Relaxed structures from a DFT study of interstitial O near the interface of SiO2 on GaN(1-100)

They can include metastable forms and reference structures, such as a clean host or a free molecule. Learned potentials proposed many of the starting structures, and made any amorphous part.

A periodic cell (Ga80H4N80O71Si35, charge +2), relaxed in r2SCAN:
270
Lattice="12.7344 0 0 0 10.3688 0 -0.7418 0.9081 25.2844" pbc="T T T"
N 10.887 4.691 0.415
Ga 10.91 2.719 0.583
N 4.572 4.846 0.62
Ga 10.945 7.932 0.649
Ga 1.394 8.046 0.598
N 1.462 10.035 0.602
Ga 1.405 2.797 0.681
N 7.704 4.609 0.687
N 1.396 4.749 0.664
Ga 7.736 8.024 0.737
N 10.851 9.881 0.662
Ga 4.589 2.889 0.794
Ga 4.54 8.067 0.802
N 4.62 10.017 0.831
Ga 7.733 2.702 0.942
N 7.696 9.981 0.91
Ga 12.525 0.238 1.494
Ga 9.335 5.35 1.53
Ga 12.482 5.421 1.459
N 12.513 2.188 1.577
Ga 6.166 5.422 1.641
Ga 2.967 5.483 1.587
N 9.344 7.305 1.625
N 12.554 7.373 1.592
Ga 9.353 0.214 1.723
Ga 2.982 0.287 1.688
N 2.983 2.237 1.686
N 9.406 2.154 1.726
N 2.919 7.425 1.677
N 6.158 7.37 1.687
Ga 6.141 0.273 1.836
N 6.112 2.208 1.835
N 12.511 4.791 3.348
Ga 12.517 2.83 3.411
N 2.974 4.817 3.434
N 9.352 4.78 3.417
Ga 12.54 8.013 3.421
N 12.535 9.977 3.38
Ga 9.379 2.828 3.519
Ga 2.969 2.863 3.502
N 6.154 4.808 3.493
Ga 2.941 8.033 3.5
Ga 6.157 8.009 3.529
Ga 9.357 7.979 3.469
N 9.356 9.933 3.532
N 2.97 9.989 3.504
Ga 6.153 2.861 3.609
N 6.153 9.955 3.616
Ga 1.356 5.436 4.336
Ga 10.954 5.425 4.337
Ga 10.974 0.233 4.378
Ga 1.358 0.26 4.371
N 1.361 2.214 4.388
N 7.782 2.196 4.45
N 10.969 2.188 4.416
Ga 4.547 5.449 4.398
Ga 7.772 5.428 4.381
N 1.36 7.387 4.418
N 4.542 7.395 4.426
N 7.767 7.373 4.416
N 10.962 7.375 4.386
Ga 7.776 0.24 4.45
Ga 4.541 0.259 4.455
N 4.541 2.211 4.463
Ga 1.37 2.85 6.224
Ga 10.954 2.845 6.24
N 1.372 4.804 6.197
N 4.561 4.808 6.243
N 7.767 4.798 6.228
N 10.949 4.8 6.199
Ga 1.378 8.031 6.25
Ga 10.965 8.023 6.23
N 1.377 9.986 6.22
N 10.964 9.976 6.227
Ga 7.781 2.846 6.274
Ga 4.559 2.857 6.279
Ga 4.552 8.03 6.268
Ga 7.765 8.024 6.255
N 4.554 9.979 6.279
N 7.77 9.974 6.279
Ga -0.205 5.442 7.146
Ga 2.955 5.445 7.143
Ga 6.169 5.441 7.146
Ga 9.364 5.438 7.136
N 9.373 7.388 7.148
Ga 2.955 0.257 7.16
Ga 6.162 0.257 7.155
N -0.204 2.208 7.176
N 2.957 2.209 7.16
N 6.173 2.209 7.163
N 9.374 2.208 7.19
N -0.192 7.393 7.205
N 2.96 7.397 7.205
N 6.156 7.392 7.163
Ga -0.194 10.623 7.159
Ga 9.378 10.624 7.154
Ga -0.21 2.858 9.004
Ga 2.972 2.853 8.984
Ga 6.187 2.86 8.991
Ga 9.373 2.853 9.032
N -0.209 4.814 9.001
N 2.956 4.808 8.987
N 6.173 4.81 8.987
N 9.356 4.802 8.978
Ga 6.155 8.03 9.004
Ga 9.379 8.041 8.978
N -0.185 9.985 9.001
N 2.97 9.984 8.997
N 6.165 9.98 8.982
N 9.376 9.995 8.989
Ga -0.168 8.034 9.057
Ga 2.969 8.036 9.06
N 1.383 2.202 9.901
N 4.585 2.199 9.865
N 7.766 2.23 9.944
Ga 7.774 5.429 9.92
Ga 10.921 5.442 9.916
Ga 1.381 5.465 9.927
Ga 4.566 5.454 9.882
N 7.777 7.382 9.854
N 10.959 7.393 9.94
Ga 1.397 10.608 9.934
Ga 4.572 10.613 9.892
Ga 7.761 10.646 9.87
Ga 10.964 10.642 9.914
N 10.962 2.23 9.989
N 4.564 7.402 9.978
N 1.414 7.409 10.084
Ga 7.787 8.059 11.642
Ga 1.407 2.876 11.694
Ga 4.6 2.863 11.665
N 4.561 4.816 11.69
N 4.572 9.958 11.711
N 7.753 10.003 11.668
N 10.97 9.994 11.73
Ga 7.756 2.862 11.799
N 1.35 4.838 11.772
N 7.786 4.801 11.769
N 10.874 4.826 11.763
Ga 4.596 8.019 11.849
Ga 10.952 8.048 11.758
N 1.42 9.951 11.767
Ga 10.981 2.879 11.851
Ga 1.441 8.026 12.014
N 3.006 2.204 12.526
Ga -0.259 5.473 12.636
N 6.27 7.357 12.617
N 9.332 7.457 12.647
Ga 9.344 10.622 12.603
N -0.101 2.175 12.734
N 6.146 2.161 12.701
N 9.366 2.185 12.674
Ga 2.999 5.399 12.707
Ga 6.163 5.403 12.651
Ga -0.183 10.536 12.701
Ga 3.012 10.612 12.672
Ga 6.173 10.569 12.658
Ga 9.311 5.479 12.805
N -0.233 7.38 12.861
N 3.112 7.36 13.112
H 9.351 2.451 13.663
Si 3.012 2.782 14.191
O 2.897 4.365 14.176
O 6.001 4.435 14.174
O 11.86 4.622 14.197
O 6.089 9.573 14.181
O 9.197 9.813 14.195
H 3.027 10.206 14.163
Si 5.864 2.853 14.316
Si 6.387 8.003 14.267
Si 9.236 8.216 14.263
O -0.135 9.595 14.268
Si 0.219 2.484 14.428
Si 12.179 8.068 14.512
O 9.184 5.13 14.587
O 4.405 2.307 14.821
O 0.279 4.103 14.848
O 1.717 2.051 14.861
Si 3.643 7.477 14.9
O 7.843 7.666 14.905
O 10.628 7.774 14.927
O 5.229 7.11 14.955
O 11.812 1.676 15.174
O 6.843 2.217 15.392
O 0.181 7.316 15.725
O 3.655 8.929 15.669
O 2.889 6.414 15.844
Si 9.253 4.666 16.132
O 10.132 3.304 16.172
Si 11.205 2.201 16.581
O 7.818 4.199 16.706
Si 7.193 2.73 16.895
O 9.786 5.704 17.247
O 10.604 0.911 17.319
Si 3.889 9.177 17.289
O 8.06 1.476 17.364
O -0.349 2.874 17.434
Si 0.117 7.542 17.354
Si 2.809 6.389 17.485
O 0.441 9.12 17.5
O 2.798 10.32 17.645
O 1.259 6.542 17.92
O 6.052 2.944 18.002
O 3.615 7.717 17.952
O 5.292 9.622 17.983
O 3.455 5.087 18.185
O 11.503 7.279 18.183
Si 9.297 1.064 18.262
Si 1.416 9.997 18.432
Si 10.153 6.495 18.61
O 0.709 0.972 18.916
Si 0.338 2.534 18.859
O 1.618 3.454 18.96
O 8.95 7.489 19.049
O 9.017 10.047 18.953
O 9.568 2.308 19.263
Si 3.048 4.013 19.349
Si 5.662 2.541 19.518
O 4.069 2.78 19.517
Si 5.63 9.83 19.588
O 1.797 9.059 19.668
O 6.041 1.008 19.825
O 10.431 5.587 19.947
Si 8.539 8.824 19.862
O 6.917 8.925 20.041
O 12.062 2.884 20.055
Si 10.604 2.38 20.51
O 4.296 9.558 20.493
O 6.402 3.415 20.681
O 2.983 4.697 20.806
Si 2.891 8.79 20.81
O 3.268 7.24 20.878
O 10.744 0.865 21.018
O 8.125 5.366 21.142
O 5.401 5.773 21.192
Si 9.721 5.074 21.321
O 9.405 8.951 21.254
O 9.998 3.486 21.516
Si 6.654 4.784 21.503
Si 3.804 5.882 21.5
O 12.046 8.969 21.777
Si 10.662 9.834 21.818
O 2.053 9.158 22.137
O 10.32 5.753 22.706
Si 0.572 9.289 22.78
O 6.677 4.682 23.14
O 3.453 5.814 23.096
O 0.296 10.876 23.116
O 10.512 10.339 23.35
O 2.626 0.891 23.847
O 8.209 11.025 23.834
O 5.429 11.067 23.894
O 8.257 6.622 23.957
Si 9.866 6.454 24.094
O 5.626 6.837 24.122
Si 6.886 5.85 24.228
O 0.55 8.428 24.152
Si 9.751 1.004 24.288
Si 1.089 1.291 24.252
Si 4.029 6.636 24.347
O 10.109 2.567 24.366
O 0.788 2.855 24.367
O 10.452 7.902 24.385
Si 6.86 1.172 24.542
Si 4.028 1.302 24.497
O 4.089 2.897 24.546
O 3.474 8.119 24.519
H 7.065 8.708 24.496
O 6.967 2.745 24.663
H 0.687 5.991 24.98

A periodic cell (Ga80H4N80O71Si35), relaxed in r2SCAN:
270
Lattice="12.7344 0 0 0 10.3688 0 -0.7418 0.9081 25.2844" pbc="T T T"
N 10.889 4.716 0.412
Ga 10.902 2.743 0.593
N 4.567 4.851 0.623
Ga 1.389 8.053 0.605
N 10.849 9.902 0.642
N 1.461 10.043 0.599
Ga 1.401 2.805 0.686
N 7.707 4.619 0.692
N 1.391 4.758 0.668
Ga 10.928 7.948 0.651
Ga 7.735 8.026 0.691
Ga 4.589 2.894 0.801
Ga 4.547 8.07 0.804
N 4.619 10.024 0.827
Ga 7.729 2.709 0.946
N 7.695 9.996 0.901
Ga 12.517 0.247 1.494
Ga 9.332 5.372 1.542
Ga 12.477 5.434 1.47
N 12.508 2.198 1.572
Ga 6.165 5.435 1.648
Ga 2.964 5.489 1.594
N 9.338 7.321 1.626
N 12.544 7.386 1.587
Ga 9.345 0.221 1.722
Ga 2.983 0.291 1.692
N 2.978 2.242 1.684
N 9.403 2.165 1.726
N 2.916 7.431 1.673
N 6.157 7.378 1.684
Ga 6.145 0.276 1.837
N 6.107 2.215 1.833
N 12.5 4.793 3.348
Ga 12.507 2.831 3.414
N 2.967 4.818 3.434
N 9.343 4.782 3.418
Ga 12.527 8.014 3.423
N 12.524 9.979 3.372
Ga 9.369 2.829 3.522
Ga 2.963 2.862 3.503
N 6.148 4.809 3.492
Ga 2.937 8.032 3.502
Ga 6.154 8.006 3.522
Ga 9.346 7.977 3.465
N 9.348 9.935 3.524
N 2.962 9.989 3.499
Ga 6.144 2.86 3.607
N 6.145 9.955 3.61
Ga 1.347 5.435 4.34
Ga 10.942 5.425 4.347
Ga 10.96 0.229 4.378
Ga 1.348 0.256 4.37
N 1.353 2.212 4.38
N 7.77 2.193 4.447
N 10.96 2.186 4.411
Ga 4.543 5.449 4.402
Ga 7.764 5.428 4.39
N 1.351 7.386 4.413
N 4.535 7.394 4.424
N 7.759 7.372 4.42
N 10.953 7.375 4.388
Ga 7.766 0.234 4.452
Ga 4.536 0.254 4.457
N 4.532 2.209 4.459
Ga 1.358 2.841 6.219
Ga 10.94 2.834 6.237
N 1.359 4.796 6.193
N 4.553 4.801 6.241
N 7.756 4.789 6.234
N 10.934 4.79 6.202
Ga 1.365 8.023 6.25
Ga 10.952 8.012 6.232
N 1.363 9.978 6.211
N 10.948 9.966 6.22
Ga 4.546 2.847 6.276
Ga 7.76 2.835 6.271
Ga 4.541 8.023 6.267
Ga 7.754 8.014 6.258
N 4.54 9.973 6.273
N 7.754 9.965 6.275
Ga 2.944 5.438 7.14
N 2.944 2.2 7.151
N 6.155 2.2 7.168
N 9.354 2.194 7.176
N 12.518 2.196 7.161
Ga 6.159 5.43 7.154
Ga 9.352 5.424 7.155
Ga 12.515 5.429 7.152
N -0.203 7.381 7.204
N 2.947 7.389 7.203
N 6.143 7.38 7.167
N 9.362 7.375 7.155
Ga -0.211 10.609 7.156
Ga 2.942 10.614 7.161
Ga 6.145 10.611 7.161
Ga 9.36 10.607 7.153
Ga -0.223 2.835 8.991
Ga 2.951 2.841 8.974
Ga 6.155 2.839 8.999
Ga 9.341 2.834 9.012
N -0.221 4.792 9
N 2.946 4.799 8.975
N 6.162 4.793 8.999
N 9.348 4.784 9
Ga 6.139 8.018 9.004
Ga 9.368 8.015 8.985
N -0.209 9.967 8.987
N 2.949 9.974 8.989
N 6.138 9.968 8.983
N 9.351 9.969 8.983
Ga -0.184 8.018 9.057
Ga 2.949 8.029 9.058
N 1.369 2.186 9.881
N 4.552 2.191 9.878
N 7.741 2.209 9.938
N 10.927 2.197 9.933
Ga 4.55 5.442 9.874
Ga 7.762 5.404 9.941
Ga 1.365 5.453 9.923
N 7.76 7.355 9.856
N 10.95 7.364 9.949
Ga 1.372 10.589 9.934
Ga 4.543 10.6 9.906
Ga 7.737 10.621 9.867
Ga 10.941 10.606 9.906
Ga 10.927 5.412 9.955
N 4.545 7.392 9.98
N 1.396 7.398 10.083
Ga 7.773 8.025 11.642
Ga 4.525 2.833 11.689
Ga 1.387 2.864 11.676
N 1.375 4.839 11.748
N 4.546 4.802 11.685
N 1.378 9.936 11.749
N 10.942 9.941 11.718
N 4.524 9.968 11.726
N 7.724 9.967 11.662
Ga 7.721 2.826 11.796
Ga 10.934 2.845 11.769
N 7.777 4.77 11.81
N 10.907 4.793 11.807
Ga 4.581 8.039 11.838
Ga 10.955 7.995 11.773
Ga 1.399 8.023 12.013
N -0.187 2.132 12.594
N 9.335 2.14 12.634
N 2.939 2.25 12.594
Ga 3.007 5.468 12.629
N 6.248 7.322 12.61
N 9.318 7.414 12.649
Ga 6.138 10.541 12.646
Ga 9.323 10.576 12.589
N 6.114 2.128 12.678
Ga 6.137 5.361 12.667
Ga -0.21 10.539 12.682
Ga 2.951 10.629 12.726
Ga -0.216 5.349 12.783
Ga 9.342 5.436 12.812
N -0.244 7.311 12.917
N 3.11 7.393 13.105
H 9.362 2.413 13.619
O 2.491 4.444 14.106
Si -0.008 2.698 14.241
O 5.794 4.357 14.158
O 6.108 9.537 14.174
O 9.156 9.77 14.187
H 2.813 10.191 14.167
Si 5.741 2.76 14.289
O -0.244 4.282 14.264
Si 6.376 7.965 14.253
Si 9.214 8.175 14.255
O -0.24 9.614 14.262
Si 2.88 2.752 14.354
Si 12.142 8.075 14.518
O 9.434 5.038 14.591
O 4.325 2.058 14.701
O 1.429 2.124 14.756
O 5.206 7.088 14.948
Si 3.642 7.546 14.886
O 7.828 7.591 14.893
O 10.598 7.745 14.942
O 11.569 1.895 15.039
O 6.736 2.19 15.387
O 3.081 4.053 15.441
O 3.737 8.98 15.677
O 2.813 6.543 15.828
O 0.15 7.392 15.769
Si 9.345 4.734 16.169
O 7.873 4.192 16.542
Si 11.328 2.292 16.585
O 10.344 3.541 16.603
Si 7.259 2.74 16.81
O 8.232 1.52 17.154
O 0.009 2.727 17.22
O 9.637 5.906 17.242
Si 3.913 9.211 17.288
O 10.756 1.045 17.433
Si 0.096 7.624 17.385
Si 2.782 6.457 17.467
O 0.414 9.204 17.558
O 2.808 10.342 17.651
O 1.244 6.623 17.945
O 6.235 2.955 18.022
O 3.627 7.755 17.953
O 5.301 9.665 18.011
Si 9.336 1.104 18.211
O 3.435 5.157 18.165
O 11.479 7.346 18.207
Si 1.444 10.034 18.472
Si 10.12 6.574 18.627
Si 0.419 2.547 18.772
O 8.997 10.048 18.806
O 0.821 1.016 19.052
O 1.618 3.534 19.067
O 8.927 7.533 19.141
O 9.386 2.259 19.347
Si 3.088 4.063 19.32
O 4.115 2.825 19.362
Si 5.704 2.586 19.495
Si 5.627 9.879 19.613
O 11.93 2.968 19.72
O 1.825 9.051 19.672
O 6.032 1.055 19.85
Si 8.541 8.921 19.85
O 10.437 5.63 19.93
O 6.929 9.007 20.071
Si 10.594 2.416 20.419
O 4.303 9.586 20.523
O 6.364 3.469 20.692
O 3.126 4.689 20.803
Si 2.906 8.796 20.825
O 10.907 0.93 20.945
O 3.291 7.248 20.875
O 8.163 5.348 21.151
O 5.471 5.866 21.217
O 9.422 9.119 21.213
Si 9.765 5.101 21.318
O 10.102 3.521 21.484
Si 6.678 4.819 21.521
Si 3.869 5.912 21.51
O 12.056 8.998 21.772
Si 10.717 9.931 21.785
O 2.06 9.152 22.146
O 10.35 5.787 22.702
Si 0.58 9.298 22.789
O 6.683 4.687 23.146
O 3.469 5.827 23.091
O 0.315 10.886 23.113
O 10.531 10.445 23.301
O 2.629 0.903 23.844
O 8.211 11.058 23.822
O 8.263 6.606 23.936
O 5.428 11.089 23.886
Si 9.87 6.48 24.097
O 5.625 6.828 24.126
Si 6.89 5.855 24.241
O 0.542 8.437 24.154
Si 9.745 1.05 24.282
Si 1.095 1.3 24.259
O 10.09 2.615 24.363
O 0.786 2.864 24.366
Si 4.032 6.641 24.358
O 10.426 7.944 24.365
Si 6.861 1.186 24.544
Si 4.03 1.316 24.5
O 4.075 2.912 24.543
O 3.475 8.123 24.516
H 7.043 8.736 24.468
O 6.955 2.76 24.663
H 0.681 6.005 24.987

A periodic cell (Ga80H4N80O71Si35, charge +1, net moment 1 μB), relaxed in r2SCAN:
270
Lattice="12.7344 0 0 0 10.3688 0 -0.7418 0.9081 25.2844" pbc="T T T"
N 10.896 4.712 0.405
Ga 10.916 2.74 0.581
Ga 10.95 7.947 0.634
Ga 1.403 8.057 0.606
N 10.862 9.899 0.645
N 1.475 10.045 0.594
Ga 1.414 2.811 0.667
N 7.716 4.631 0.702
N 1.409 4.764 0.661
N 4.59 4.875 0.66
Ga 7.746 8.038 0.727
Ga 4.603 2.91 0.798
Ga 4.555 8.098 0.831
N 4.632 10.044 0.834
Ga 7.744 2.719 0.94
N 7.707 9.997 0.907
Ga 12.533 0.253 1.485
Ga 9.349 5.372 1.536
Ga 12.49 5.436 1.455
N 12.523 2.203 1.563
Ga 2.971 5.5 1.602
N 9.355 7.324 1.617
N 12.556 7.388 1.583
Ga 9.364 0.229 1.718
Ga 2.99 0.307 1.687
N 9.417 2.17 1.721
N 2.99 2.256 1.676
Ga 6.184 5.444 1.671
N 2.926 7.441 1.683
N 6.173 7.391 1.695
Ga 6.156 0.293 1.838
N 6.123 2.228 1.831
N 12.512 4.802 3.338
Ga 12.519 2.84 3.402
N 2.976 4.829 3.439
N 9.357 4.791 3.412
Ga 12.538 8.024 3.413
N 12.536 9.988 3.368
Ga 9.383 2.84 3.514
Ga 2.971 2.875 3.496
N 6.163 4.82 3.506
Ga 2.943 8.047 3.505
Ga 6.168 8.024 3.533
Ga 9.363 7.99 3.46
N 9.361 9.944 3.522
N 2.972 10.003 3.498
Ga 6.16 2.872 3.607
N 6.158 9.97 3.613
Ga 1.353 5.447 4.333
Ga 10.955 5.434 4.335
Ga 7.783 0.249 4.448
Ga 10.975 0.242 4.372
Ga 1.357 0.27 4.364
N 1.363 2.223 4.373
N 7.787 2.205 4.443
N 10.972 2.196 4.404
Ga 7.783 5.439 4.388
Ga 4.552 5.462 4.398
N 1.357 7.398 4.409
N 4.547 7.408 4.42
N 7.777 7.384 4.413
N 10.965 7.384 4.38
Ga 4.544 0.271 4.451
N 4.544 2.222 4.451
Ga 10.947 2.848 6.228
Ga 1.365 2.856 6.209
N 1.365 4.81 6.186
N 4.564 4.816 6.235
N 7.774 4.803 6.227
N 10.942 4.803 6.19
Ga 1.37 8.037 6.241
Ga 10.961 8.026 6.224
N 1.37 9.992 6.209
N 10.958 9.979 6.217
Ga 4.558 2.864 6.267
Ga 7.779 2.851 6.265
Ga 4.552 8.038 6.259
Ga 7.772 8.029 6.25
N 4.551 9.988 6.27
N 7.77 9.979 6.272
Ga 2.949 0.264 7.148
Ga 6.16 0.262 7.146
N 2.954 2.215 7.137
Ga 6.175 5.446 7.137
Ga 9.367 5.438 7.149
Ga 12.518 5.444 7.138
Ga 2.952 5.453 7.124
N 6.159 7.396 7.146
Ga -0.203 0.256 7.151
N -0.21 2.208 7.151
N 6.17 2.215 7.152
N 9.366 2.209 7.178
N -0.198 7.396 7.195
N 2.955 7.405 7.185
N 9.375 7.39 7.151
Ga 9.374 10.624 7.154
Ga -0.227 2.855 8.975
Ga 2.961 2.862 8.957
Ga 6.178 2.863 8.98
Ga 9.351 2.851 9.018
N -0.226 4.809 8.982
N 2.954 4.816 8.957
N 6.181 4.812 8.975
N 9.361 4.8 8.992
Ga -0.185 8.031 9.046
Ga 2.955 8.044 9.035
Ga 6.159 8.034 8.98
Ga 9.38 8.032 8.982
N -0.205 9.981 8.988
N 2.957 9.991 8.984
N 6.155 9.985 8.97
N 9.363 9.987 8.986
N 1.372 2.197 9.85
N 4.571 2.211 9.848
Ga 4.567 5.457 9.845
N 7.77 7.376 9.846
N 7.746 2.227 9.944
N 10.938 2.214 9.944
Ga 7.776 5.423 9.926
Ga 1.364 5.472 9.888
N 4.561 7.408 9.93
Ga 1.376 10.609 9.919
Ga 4.561 10.628 9.871
Ga 7.748 10.642 9.866
Ga 10.949 10.624 9.916
Ga 10.931 5.427 9.956
N 10.956 7.381 9.952
N 1.399 7.418 10.053
Ga 1.372 2.887 11.63
N 4.568 4.823 11.648
Ga 7.78 8.046 11.632
Ga 4.563 2.867 11.652
N 1.353 4.849 11.697
N 4.552 9.986 11.693
N 7.728 9.993 11.663
N 10.951 9.961 11.734
Ga 7.721 2.852 11.807
Ga 10.944 2.862 11.784
N 7.788 4.791 11.783
N 10.904 4.809 11.811
Ga 10.956 8.009 11.781
Ga 4.599 8.052 11.77
N 1.38 9.951 11.755
Ga 1.399 8.027 11.977
N 2.955 2.219 12.492
N -0.158 2.156 12.614
N 9.339 2.161 12.644
Ga 2.986 5.449 12.6
Ga 6.148 5.391 12.635
N 6.246 7.35 12.584
N 9.313 7.427 12.649
Ga 2.974 10.634 12.641
Ga 9.326 10.598 12.596
N 6.097 2.162 12.717
Ga -0.209 10.555 12.713
Ga 6.149 10.573 12.653
Ga -0.211 5.378 12.757
Ga 9.333 5.443 12.824
N -0.238 7.33 12.912
N 3.111 7.445 12.974
H 9.36 2.44 13.628
Si 2.902 2.868 14.137
O 2.896 4.443 14.062
H 2.951 10.258 14.145
O 5.992 4.434 14.172
Si 6.352 7.978 14.232
O 6.055 9.549 14.165
O 9.132 9.787 14.188
Si 0.043 2.765 14.252
Si 5.764 2.861 14.329
O -0.192 4.345 14.258
Si 9.196 8.191 14.253
O -0.197 9.603 14.282
Si 12.143 8.068 14.535
O 9.369 5.002 14.597
Si 3.613 7.589 14.729
O 1.524 2.305 14.773
O 4.276 2.36 14.801
O 5.151 7.108 14.902
O 7.799 7.611 14.88
O 10.585 7.765 14.93
O 11.676 1.905 15.058
O 6.667 2.18 15.445
O 2.539 6.545 15.406
O 3.634 8.952 15.647
O 0.102 7.343 15.789
Si 9.313 4.682 16.178
O 3.198 5.621 16.314
Si 11.343 2.265 16.598
O 10.341 3.496 16.562
O 7.864 4.125 16.623
Si 7.213 2.684 16.881
O 8.171 1.444 17.196
O 9.634 5.861 17.232
O -0.009 2.695 17.306
Si 3.871 9.15 17.274
O 10.728 0.995 17.379
Si 0.109 7.532 17.406
O 0.407 9.114 17.585
O 2.779 10.275 17.673
Si 2.836 6.275 17.793
O 3.609 7.681 17.909
O 1.258 6.53 17.976
O 5.269 9.584 17.994
O 6.187 2.887 18.104
Si 9.333 1.053 18.205
O 11.508 7.231 18.242
Si 1.424 9.948 18.505
Si 10.123 6.497 18.63
O 3.506 5.157 18.722
Si 0.407 2.465 18.85
O 9.031 10.007 18.843
O 0.782 0.918 19.094
O 1.644 3.411 19.149
O 8.956 7.484 19.137
O 9.413 2.234 19.312
Si 5.714 2.474 19.591
O 4.115 2.684 19.582
Si 3.067 3.893 19.638
Si 5.625 9.758 19.602
O 1.831 8.942 19.679
O 11.944 2.911 19.816
O 6.036 0.927 19.88
O 10.395 5.536 19.93
Si 8.56 8.859 19.857
O 6.941 8.9 20.037
Si 10.567 2.37 20.444
O 4.321 9.393 20.518
O 6.404 3.346 20.782
Si 2.897 8.658 20.838
O 3.183 7.077 20.895
O 10.853 0.878 20.961
O 3.015 4.449 21.148
O 8.109 5.317 21.164
O 9.417 9.048 21.241
Si 9.712 5.046 21.324
O 5.372 5.71 21.254
O 10.03 3.462 21.502
Si 6.646 4.743 21.562
Si 3.783 5.781 21.619
O 12.062 8.966 21.783
Si 10.706 9.877 21.803
O 2.072 9.087 22.151
O 10.312 5.747 22.698
Si 0.592 9.267 22.791
O 0.34 10.86 23.102
O 6.68 4.685 23.193
O 3.43 5.838 23.202
O 10.543 10.409 23.32
O 2.648 0.904 23.84
O 8.223 11.039 23.826
O 8.261 6.635 23.949
O 5.441 11.089 23.891
Si 9.87 6.47 24.087
O 5.636 6.859 24.134
Si 1.108 1.292 24.246
O 0.553 8.419 24.166
Si 9.76 1.037 24.28
Si 6.894 5.875 24.254
O 10.104 2.602 24.358
O 0.792 2.855 24.354
Si 4.047 6.679 24.41
O 10.448 7.926 24.356
Si 6.875 1.183 24.543
Si 4.043 1.325 24.5
O 4.096 2.921 24.545
O 3.498 8.164 24.542
H 7.058 8.74 24.488
O 6.985 2.753 24.666
H 0.705 6.019 24.982
